Computed values

r2SCAN+rVV10 predicts that K2PuHfSe4 in P2/m has a Pu-projected spin moment magnitude from a calculation with spin-orbit coupling of 4.84 μB, a Hf-projected spin moment magnitude from a calculation with spin-orbit coupling of 0.16 μB and a net spin moment μ<sub>S</sub> from a spin-orbit calculation of 5.57 μB per formula unit.
r2SCAN predicts that Sr<sub>2</sub>PtGe<sub>2</sub> in C2/m has a C44 of 39.5 GPa, a C55 of 34.3 GPa, a C66 of 25.8 GPa, a C15 of -7.2 GPa, a C25 of -6.2 GPa and a C35 of -17.6 GPa.
r2SCAN gives ZnGeN2 in P21/c a ratio of bulk modulus to shear modulus of 2.10, a longitudinal elastic wave velocity (v<sub>l</sub>) of 6.92 km s⁻¹, a transverse elastic wave velocity v<sub>t</sub> of 3.74 km s⁻¹, an average speed of sound of 4.17 km s⁻¹, a T<sub>D</sub> of 543 K and a glass limit of κ<sub>lat</sub> of 1.5 W m-1 K-1.
r2SCAN predicts that BaMgPdSn2 in I-4m2 has a zz component of the Ba electric-field-gradient tensor in its principal axis system of 2.16 ×10²¹ V/m², a η<sub>Q</sub>(Ba) of 0.00, a magnitude of C<sub>Q</sub>(Ba) of 12.3 MHz, a highest ν<sub>NQR</sub>(Ba) of 6.17 MHz, a zz component of the Mg electric-field-gradient tensor in its principal axis system of -0.30 ×10²¹ V/m² and a η<sub>Q</sub>(Mg) of 0.00.
r2SCAN+U shifted to the HSE06 gap predicts that Fe<sub>2</sub>ScF<sub>9</sub> in P-3m1 has an absorption threshold for vertical transitions at α = 1 μm⁻¹ of 5.73 eV, a calculated blueshift of the absorption onset from the bandgap of 0.02 eV, an absorption threshold for vertical transitions at α = 10 μm⁻¹ of 5.87 eV, an α<sub>direct</sub> at λ = 589 nm of 0.00 per μm and an ideal solar conversion efficiency of a 0.5 micron thick PV cell without phonon-assisted absorption of 0.0 %.
r2SCAN shifted to the HSE06 gap predicts that KNa<sub>2</sub>H<sub>3</sub> in P-3m1 has a long-wavelength limit of the optical refractive index n<sub>∞</sub> of 1.64, an ε<sub>∞</sub> of 2.68, an index of refraction at 589 nm of 1.69, a Δn(λ → ∞) of 0.003, a birefringence value (Δn) at λ = 589 nm of 0.005 and a reciprocal dispersive power of 19.
r2SCAN predicts that Cu<sub>3</sub>Co<sub>3</sub>S<sub>8</sub> in R-3m has a bulk modulus B<sub>0</sub> of 115 GPa.
r2SCAN+rVV10 predicts that face-centered cubic Kr has a d<sub>NN</sub>(Kr–Kr) of 3.94 angstrom.